Computed values

crystal & symmetry & method & volume after relaxation with a machine learning potential [Å^3/atom] & formation energy ΔE$_{f}$ with structures relaxed and evaluated by a machine-learned interatomic potential [eV atom⁻¹] & machine-learned force field energy above the hull of competing phases at MLFF-optimised geometries [meV/atom] \\
\hline
cubic CuMgNa$_{2}$H$_{6}$ & Fm$\bar{3}$m & the learned potential PET-MAD, at its own relaxed structure and not DFT's & 10.00 & -0.101 & 112 \\
tetragonal Cr$_{2}$Ca$_{2}$Si$_{2}$C & I4/mmm & the learned potential PET-OMATPES, at its own relaxed structure and not DFT's & 17.39 & -0.381 & 31 \\
LaLuTeO6 & P-31c & the learned potential PET-MAD, at its own relaxed structure and not DFT's & 14.62 & -2.677 & 53 \\
triclinic Co$_{3}$Y$_{5}$O$_{12}$ & P$\bar{1}$ & the learned potential PET-OMATPES, at its own relaxed structure and not DFT's & 11.25 & -2.844 & 82 \\
hexagonal Os$_{3}$W$_{3}$SiB$_{2}$ & P$\bar{6}$2m & the learned potential PET-MAD, at its own relaxed structure and not DFT's & 12.60 & -0.069 & 197 \\
cubic PaNaO$_{3}$ & Im$\bar{3}$ & the learned potential PET-MAD, at its own relaxed structure and not DFT's & 14.60 & -3.413 & 9 \\
CaBi5O12 & P-31m & the learned potential PET-MAD, at its own relaxed structure and not DFT's & 15.03 & -1.248 & 53 \\
rhombohedral Fe$_{2}$Ca$_{7}$O$_{10}$ & R$\bar{3}$m & the learned potential PET-OMATPES, at its own relaxed structure and not DFT's & 13.39 & -2.775 & 23 \\